## Al3BSb2As2 (Pmm2)
SevenNet-0 (machine-learned potential) results
formation enthalpy: -0.1 eV per atom

## Al2PAs (F-43m)
PET-MAD-S 1.6 (machine-learned potential) results
formation enthalpy: -0.7 eV per atom